| Compound | Space group | Method | Atomic volume [A^3/atom] |
|---|---|---|---|
| YScN2 | P-3m1 | r2SCAN | 13.1 |